DFT results

Q: What does DFT (PBE) give for CO2 (P3221) (at 4 GPa) (remark: doubtful: it includes the strain energy of another functional's geometry)?
A: The enthalpy difference with respect to the P41212 structure is 83.22 meV atom⁻¹.

Task: estimate the AM05 result for tetragonal Sr2SnTiO6 (P4/mmm, no. 123).
Answer: V/N 12.7 Å³ per atom

Q: What does MACE-MPA-0 (machine-learned potential) give for tetragonal KBiTiO4 (P4/nmm, no. 129) (remark: without LO-TO splitting)?
A: The maximum zone-center phonon frequency (no LO-TO splitting) is 852 cm^-1.

Task: estimate the WC result for tetragonal Cd3Ag2Cu7 (P-4m2, no. 115) (on the lattice of Au3Ag2Cu7) (remark: doubtful).
Answer: DOS within ~0.4 eV of E_F 0.304 states/eV per atom

Task: estimate the DFT (PBEsol) result for rock-salt AgCl (Fm-3m).
Answer: average high-frequency dielectric constant 5.470, orientationally averaged refractive index in the long-wavelength limit 2.339 and optical anisotropy Δn (n_e − n_o) 0.000
In experiments on it, the electronic permittivity is 4 (square of refractive index) and the refractive index is 2.071 (cubic, 293 K).

Q: What does DFT (PBE) give for rhombohedral Rb5AuSb2 (R-3m, no. 166)?
A: The formation enthalpy is -0.45 eV per atom.

Task: estimate the DFT (r2SCAN) result for orthorhombic YSc2In2N5 (Cmmm, no. 65).
Answer: calculated density 6.272 g/cm3, average nearest-neighbor distance 2.286 Å, lattice parameter a 4.672 Å, cell length b 23.24 Å and lattice parameter c 4.666 Å

Task: estimate the DFT (PBE) result for tetragonal CoFe3 (P4/mmm, no. 123) (-1.5% biaxial strain in the (001) plane).
Answer: DOS within ~0.2 eV of E_F 0.653 states/eV per atom, average v_F 3.274 10⁵ m/s, spin polarization near the Fermi level 8.54 % and maximum spin magnetic moment on a single atom 2.570 Bohr magnetons